DFT results

formula; space group; case; functional; result
Mg12PtIn3; P4/mmm; neutral Pt interstitial, 32-atom cell; r2SCAN+D3(BJ)+SOC; density of states within about 0.4 eV of the Fermi level 0.376 states/eV per atom
Ta2NbW5; No. 25; -; HSE06; density of states within about 0.4 eV of the Fermi level 0.637 states/eV per atom
IrRh2Ni2Al5; R3m; Si substituting for Al (next to 1 Ir, 1 Ni and 6 Rh), 5% Si; PBEsol; density of states within about 0.4 eV of the Fermi level 0.399 states/eV per atom
MnRu5Al10; No. 107; -; PBEsol; "density of states within about 0.4 eV of the Fermi level 0.368 states/eV per atom; spin polarisation near the Fermi level -40.88 %; largest spin moment on one atom 1.642 μB; energy of mixing from Mn3Al5 and Ru3Al5 in the P4/mmm structure 11.73 meV/atom"